We ran r2SCAN and r2SCAN+rVV10 on Sn₂CaTe₃ (space group No. 71) and found that its electronic permittivity is 21.2, its refractive index is 4.60, its birefringence is 1.346, its reflectance below the gap is 0.413, its electronic polarisability is 40.0 Å³ per formula unit and its highest polar longitudinal frequency is 189 cm-1.

When SrZnFeP₂O₈ (space group No. 2) is calculated with HSE06, the electronic permittivity is 2.91, the refractive index is 1.71, the birefringence is 0.043, the reflectance below the gap is 0.068 and the electronic polarisability is 14.5 Å³ per formula unit.

We ran r2SCAN+U and HSE06 on MnCo₃S₄ (space group No. 215) and found that its electronic permittivity is 5.69, its ionic permittivity is 2.02, its refractive index is 2.39, its birefringence is 0.000, its reflectance below the gap is 0.168 and its electronic polarisability is 24.6 Å³ per formula unit.

We ran r²SCAN on CaAlO(BO3) (space group Ccc2) and found that its electronic permittivity is 2.55, its ionic permittivity is 3.95, its refractive index is 1.60, its birefringence is 0.045, its reflectance below the gap is 0.053 and its electronic polarisability is 7.36 Å³ per formula unit.

When AlCaPO (space group No. 26) is calculated with HSE06, the electronic permittivity is 4.81, the refractive index is 2.19, the birefringence is 0.130, the reflectance below the gap is 0.139 and the electronic polarisability is 10.2 Å³ per formula unit.

We ran HSE06 on Ta₂NiF₁₂ (space group No. 2) and found that its electronic permittivity is 2.28, its refractive index is 1.51, its birefringence is 0.008, its reflectance below the gap is 0.041 and its electronic polarisability is 13.8 Å³ per formula unit.

When TlCoCl3 (space group P63/mmc) is calculated with r2SCAN+U and HSE06, the electronic permittivity is 3.71, the refractive index is 1.93, the birefringence is 0.025, the reflectance below the gap is 0.100, the electronic polarisability is 14.0 Å³ per formula unit and the highest polar longitudinal frequency is 279 cm-1.

Experimentally, AlN (wurtzite, P63mc) has a refractive index of 2.15 (300 K, infrared). Experimentally, AlN (zinc blende, F-43m) has an electronic permittivity of 4.2. We ran r²SCAN on 4H-AlN (space group P63mc) and found that its electronic permittivity is 4.24, its ionic permittivity is 3.86, its refractive index is 2.06, its birefringence is 0.024, its reflectance below the gap is 0.120 and its electronic polarisability is 2.58 Å³ per formula unit.

When Ni₃CaBa₂F₁₂ (space group No. 166) is calculated with r2SCAN+U and HSE06 (remark: has imaginary modes), the electronic permittivity is 2.35, the refractive index is 1.53, the birefringence is 0.014, the reflectance below the gap is 0.044, the electronic polarisability is 18.7 Å³ per formula unit and the highest polar longitudinal frequency is 544 cm-1.

In the lab, Sr2SiO4 (phase not stated) shows a refractive index of 1.7275 (at 589 nm, least principal value). We ran HSE06 on Sr2SiO4 (space group Fddd) and found that its electronic permittivity is 2.81, its refractive index is 1.68, its birefringence is 0.005, its reflectance below the gap is 0.064 and its electronic polarisability is 9.49 Å³ per formula unit.

We ran HSE06 on Mg3ZrTi2N6 (space group C2/m) and found that its electronic permittivity is 8.07, its refractive index is 2.84, its birefringence is 0.520, its reflectance below the gap is 0.230 and its electronic polarisability is 20.8 Å³ per formula unit.

We ran r²SCAN on GaCuTeS (space group No. 24) and found that its electronic permittivity is 9.77, its ionic permittivity is 2.53, its refractive index is 3.13, its birefringence is 0.036, its reflectance below the gap is 0.266 and its electronic polarisability is 16.2 Å³ per formula unit.